| crystal | symmetry | functional | result |
|---|---|---|---|
| Ba1 In2 Sn3 | C2/m, monoclinic | r²SCAN | formation energy -0.30 eV/atom |
| Ag1 Ba1 Rh1 Sn2 | I-4m2, tetragonal | r²SCAN | mean interband ε2 from 800 to 2500 nm 17 |
| Ir1 O4 Pt1 | P2/m, monoclinic | r²SCAN | mean Bader basin volume (Pt) 12.4 Å³; mean Bader basin volume (Ir) 12.1 Å³; mean Bader basin volume (O) 10.0 Å³ |
| Bi1 Ca2 Eu1 Na3 Sb2 | Amm2, orthorhombic | r²SCAN+rVV10 | energy above hull 4 meV/atom; cohesive energy 2.96 eV/atom; density 4.72 g/cm³; formation energy with spin-orbit coupling -0.915 eV/atom |
| Li6 O6 Os1 Rb1 | R-3m, rhombohedral | r²SCAN | largest spin moment within a sphere 1.47 μB |
| FeNi2 | Cmcm | r²SCAN | unscreened plasma energy of free electrons 6.50 eV; least unscreened plasma energy over polarisations 5.82 eV; lowest plasmon 9.93 eV; plasmonic quality −ε1/ε2 at 633 nm 0.34; sunlight absorbed by an opaque piece 31 %; daylight through a 10 nm film 18 % |
| Sn1 Ta1 Ti1 | I4/mmm, tetragonal | r²SCAN | colour CIELAB (L*) 74; colour CIELAB (a*) 1; colour CIELAB (b*) 4; colour CIELAB (C*) 4 |
| C-type RhP3O9 | Cc, monoclinic | r²SCAN | r2SCAN gap without the coupling 2.39 eV |
| O6 Ru1 Sr2 Tl1 | C2/m, monoclinic | r²SCAN | energy above hull 16 meV/atom; cohesive energy 4.82 eV/atom; density 7.02 g/cm³; formation energy with spin-orbit coupling -1.910 eV/atom |
| Ca1 La2 Ni1 Pt8 | R-3m, rhombohedral | r²SCAN | states at the Fermi level per eV per atom of its element (Ca 3d) 0.17; states at the Fermi level per eV per atom of its element (La 5d) 0.28; states at the Fermi level per eV per atom of its element (La 4f) 0.039; states at the Fermi level per eV per atom of its element (Ni 3d) 0.76; states at the Fermi level per eV per atom of its element (Pt 5d) 0.47 |
| PtTeSe | P21/m | HSE | calculated band gap 0.00 eV |
| Ag1 Cr1 Se4 Sn1 | Imma, orthorhombic | r²SCAN | net magnetic moment 0.00 μB/atom |